According to r2SCAN, MgCu2-type BaRh2 (remark: without LO-TO splitting) has a top optical phonon of 181 cm-1.
At the r2SCAN+SOC level, free holes in orthorhombic La2ZnSnS5 in Cmc2_1 (remark: The undoped crystal's own electrons and holes change the coefficient by 10 μV/K or more up to 10¹⁹ per cm³ at 900 K, and the second set's often at heavier doping and lower temperature too. Those values hang on the gap, and on giving electrons and holes the same relaxation time. r2SCAN usually makes a gap too narrow. HSE06 gives these bands a gap of 1.09 eV) shows a highest power factor over relaxation time (300 K) of 8.4 ×10¹⁰ W/(m K² s), a highest power factor over relaxation time (600 K) of 21 ×10¹⁰ W/(m K² s) and a highest power factor over relaxation time (900 K) of 28 ×10¹⁰ W/(m K² s).
At the HSE06+SOC level, electrons in Sr3Te4O11 in P-1 shows a Seebeck coefficient at 600 K (doping 1e+18 per cm³) of -667 μV/K, a Seebeck coefficient at 600 K (doping 1e+19 per cm³) of -469 μV/K, a Seebeck coefficient at 600 K (doping 1e+20 per cm³) of -270 μV/K and a Seebeck coefficient at 600 K (doping 1e+21 per cm³) of -67 μV/K.
At the r2SCAN level, orthorhombic SrCuF4 in Cmc2_1 (remark: without LO-TO splitting) shows a top optical phonon of 531 cm-1.